DFT results

## HfZrO4 (HZO) (P2_1), K at an interstitial site (K_i), an ordered alloy, with the pure elements as reservoirs
rev-vdW-DF2 with HSE06 band edges results
remark: a lower state may be missing; not checked against measurements
defect formation energy at mid-gap: 5.39 eV
defect charge state q (E_F at midgap): 1 e

## ZrSiO4 (I41/amd), Er on Si's site, with the pure elements as reservoirs
rev-vdW-DF2 with HSE06 band edges results
remark: not converged with the cell's size; the guest's 4f shell is frozen; not checked against measurements
defect formation energy at mid-gap: 2.94 eV
defect charge state q (E_F at midgap): -1 e

## Pb2ZrTiO6 (PZT 50/50) (R3m), Be at the Ti position (Be_Ti), with the pure elements as reservoirs
rev-vdW-DF2 with HSE06 band edges results
remark: not checked against measurements
defect formation energy at mid-gap: 3.66 eV
defect charge state q (E_F at midgap): -2 e

## 2H-molybdenum ditelluride (P6_3/mmc), Sn at the Mo position (Sn_Mo), with the pure elements as reservoirs
HSE06 hybrid DFT results
remark: a hybrid suits this metal reservoir poorly; not checked against measurements
defect formation energy at mid-gap: 2.92 eV
defect charge state q (E_F at midgap): -1 e
energy of formation for net charge +1 with the electron chemical potential at the VBM: 2.93 eV
energy of formation for net charge 0 with the electron chemical potential at the VBM: 3.08 eV
energy of formation for net charge -1 with the electron chemical potential at the VBM: 3.52 eV
energy of formation for net charge -2 with the electron chemical potential at the VBM: 4.61 eV

## cristobalite-like germanium diselenide (I-42d), Be at the Ge position (Be_Ge), with the pure elements as reservoirs
rev-vdW-DF2 with HSE06 band edges results
remark: not checked against measurements
defect formation energy at mid-gap: 0.19 eV
defect charge state q (E_F at midgap): -2 e

## GaAl3P4 (P-43m), Nb at the Al position (Nb_Al), an ordered alloy, with the pure elements as reservoirs
HSE06 hybrid DFT results
remark: a hybrid suits this metal reservoir poorly; not checked against measurements
defect formation energy at mid-gap: 2.06 eV
defect charge state q (E_F at midgap): 0.00 e
energy of formation for net charge +2 with the electron chemical potential at the VBM: 0.86 eV
energy of formation for net charge +1 with the electron chemical potential at the VBM: 1.12 eV
energy of formation for net charge 0 with the electron chemical potential at the VBM: 2.06 eV

## B-niobium pentoxide (C2/c), Bi at the Nb position (Bi_Nb), with the pure elements as reservoirs
r2SCAN with HSE06 band edges results
remark: not checked against measurements
defect formation energy at mid-gap: 7.68 eV
defect charge state q (E_F at midgap): 0.00 e

## GaAl7N8 (Cm), K on Al's site, an ordered alloy, on the 2a site with 4 N neighbours at a mean 1.90 Å, with the pure elements as reservoirs
HSE06 hybrid DFT results
remark: a lower state may be missing; not checked against measurements
defect formation energy at mid-gap: 8.32 eV
defect charge state q (E_F at midgap): -2 e
energy of formation for net charge 0 with the electron chemical potential at the VBM: 9.80 eV
energy of formation for net charge -1 with the electron chemical potential at the VBM: 11.37 eV
energy of formation for net charge -2 with the electron chemical potential at the VBM: 13.55 eV

## GaAlSb2 (P-4m2), Ni on Ga's site, an ordered alloy, with the pure elements as reservoirs
r2SCAN+rVV10 with HSE06 band edges results
remark: not checked against measurements
defect formation energy at mid-gap: 1.51 eV
defect charge state q (E_F at midgap): -1 e

## Ge4Se3S (P-1), Pt at an interstitial site (Pt_i), an ordered alloy, with the pure elements as reservoirs
rev-vdW-DF2 with HSE06 band edges results
remark: a lower state may be missing; not checked against measurements
defect formation energy at mid-gap: 0.28 eV
defect charge state q (E_F at midgap): 0.00 e

## ferroelectric lithium tantalate (R3c), Au at the Ta position (Au_Ta), with the pure elements as reservoirs
rev-vdW-DF2 with HSE06 band edges results
remark: not checked against measurements
defect formation energy at mid-gap: 11.62 eV
defect charge state q (E_F at midgap): 0.00 e

## Ga7AlAs8 (F-43m), Pt at an interstitial site (Pt_i), an ordered alloy, with the pure elements as reservoirs
r2SCAN with HSE06 band edges results
remark: a lower state may be missing; not checked against measurements
defect formation energy at mid-gap: 1.70 eV
defect charge state q (E_F at midgap): 0.00 e